Task: estimate the r2SCAN result for trigonal NiGa₂ZrN₄ (P3m1) (remark: the magnetic order is undecided).
Answer: maximum atomic magnetic moment μ_max 1.48 μB, volume magnetization μ0M 0.00 T, absolute DOS spin polarization at EF 99 % and E(lowest non-FM order) − E(FM) -27 meV per magnetic atom